Computed values

| Compound | Symmetry | Case | Theory | Remark | Substitutional energy [eV] |
|---|---|---|---|---|---|
| BaCu3InS4 | Ama2, orthorhombic | substitutional aluminum impurity at the indium site, 1/4 substitution | OFR2 | doubtful: it includes the strain energy of another functional's geometry | -1.26 |
| CsRbLa2O4 | P-6m2, hexagonal | substitutional strontium impurity at the lanthanum site, 1/8 substitution | SevenNet-0 (machine-learned potential) | - | 3.07 |
| HfNiAl5 | P4/mmm, tetragonal | substitutional titanium impurity at the hafnium site, 1/4 substitution | r²SCAN+rVV10 | - | 0.08 |
| rock-salt CdS | Fm-3m | Ru substituting for Cd, 1 in 27 | optB88-vdW | doubtful: it includes the strain energy of another functional's geometry | 1.17 |
| ScAgZrSe4 | Imma, orthorhombic | substitutional tellurium impurity at the selenium site (next to 1 Ag, 2 Sc and 1 Zr), 1/32 substitution | r²SCAN | - | 0.89 |
| ScTlTe2 | R-3m, rhombohedral | substitutional bromine impurity at the tellurium site, 1/14 substitution | HSE06 | doubtful: it includes the strain energy of another functional's geometry | 0.28 |
| Cs2ScCl5 | P4/mmm, tetragonal | substitutional iodine impurity at the chlorine site (6-fold site), 1/20 substitution | PBEsol | - | 1.45 |
| φ-Mn3Al10 | - | substitutional silicon impurity at the aluminum site (13-fold site), 1/20 substitution | HSE06 | doubtful | 0.63 |
| WMoS2Te2 | Pm, monoclinic | substitutional phosphorus impurity at the tellurium site (site 2 of 4), 1/8 substitution | r²SCAN+rVV10 | - | 0.50 |
| Mo3Pt2Cu3 | P-4m2, tetragonal | substitutional iridium impurity at the platinum site (next to 8 Cu and 4 Mo), 1/8 substitution | PET-OMAD-S (machine-learned potential) | - | 0.39 |
| Ni5Sn | R32, rhombohedral | substitutional zinc impurity at the nickel site (next to 9 Ni and 3 Sn), 1/20 substitution | PBEsol | - | -0.11 |
| AuAgSn4 | C2/m | Ga substituting for Sn, 1 in 16 | PET-OMat-S (machine-learned potential) | doubtful | 0.04 |
| Y2CrFe | R3m | V substituting for Cr, 1 in 7 | PBEsol | - | 0.01 |
| ordered Ga0.25Al0.75As | Cm, monoclinic | substitutional boron impurity at the gallium site (site 1 of 2), 1/4 substitution | PBEsol | - | 1.66 |
| Y2CuAl3 | P3m1, trigonal | substitutional zinc impurity at the copper site, 1/4 substitution | r²SCAN | - | -0.41 |
| Y5PtTe4 | Fmmm, orthorhombic | substitutional scandium impurity at the yttrium site (next to 6 Te), 1/15 substitution | PBEsol | - | 0.51 |
| VCr4Al | F-43m, cubic | substitutional manganese impurity at the chromium site, 1/16 substitution | vdW-DF-cx | doubtful: it includes the strain energy of another functional's geometry | -0.37 |
| AgCu2PS4 | Pmn2_1, orthorhombic | substitutional cadmium impurity at the silver site, 1/4 substitution | PET-OMAD-S (machine-learned potential) | - | -0.30 |
| Ti8CN3 | P-4m2, tetragonal | substitutional boron impurity at the nitrogen site (site 1 of 2), 1/6 substitution | LAK | doubtful: it includes the strain energy of another functional's geometry | 3.37 |
| AgCu8Se6 | R-3, rhombohedral | substitutional tellurium impurity at the selenium site, 1/12 substitution | HSE06 | doubtful: the cells may differ in a second way, such as a distortion that only some of them made, so their differences needn't come from the stated change | 0.00 |
| Cu3Au-type MnNi3 | - | substitutional tungsten impurity at the nickel site, 1/24 substitution | r²SCAN | doubtful: it includes the strain energy of another functional's geometry | 1.16 |
| NbW2MoS8 | Imm2, orthorhombic | substitutional gallium impurity at the tungsten site, 1/4 substitution | HSE06+D3(BJ) | doubtful: it includes the strain energy of another functional's geometry | 4.91 |
| Sn5SiGe6 | P1, triclinic | substitutional bismuth impurity at the tin site (next to 3 Ge and 1 Sn), 1/10 substitution | rev-vdW-DF2 | doubtful: it includes the strain energy of another functional's geometry | 0.53 |
| CuAsTe3 | P2_1, monoclinic | substitutional bismuth impurity at the arsenic site, 1/8 substitution | optB88-vdW | doubtful: it includes the strain energy of another functional's geometry | -0.39 |
| Ga7AlP3As5 | Cm | S substituting for P (site 3 of 3), 1 in 6 | SevenNet-0 (machine-learned potential) | - | -0.24 |
| Ba2Ag4Sn3Bi | P-4m2, tetragonal | substitutional indium impurity at the tin site (4-fold site), 1/12 substitution | mBEEF | doubtful: it includes the strain energy of another functional's geometry | -0.01 |
| γ2-Cr5Al8 | - | substitutional gallium impurity at the aluminum site (next to 9 Al and 3 Cr), 1/16 substitution | PBEsol | - | 0.21 |
| Pt3Pd5 | R-3m, rhombohedral | substitutional gold impurity at the palladium site (site 3 of 3), 1/20 substitution | AM05 | doubtful: it includes the strain energy of another functional's geometry | 0.06 |
| Ac2O3 | P-3m1 | N substituting for O (6-fold site), 1 in 27 | r²SCAN | - | 5.27 |
| Ti10Si7 | P-31m, trigonal | substitutional gallium impurity at the silicon site (12-fold site), 1/14 substitution | HSE06 | - | 0.95 |
| Ti2Pt2Se7Te | Pm | Ga substituting for Pt (next to 5 Se and 1 Te), 1 in 4 | r²SCAN+rVV10 | - | 0.23 |
| Ni5Al3 | Cmmm, orthorhombic | substitutional platinum impurity at the nickel site (next to 6 Al and 7 Ni), 1/20 substitution | OFR2 | doubtful: it includes the strain energy of another functional's geometry | -0.56 |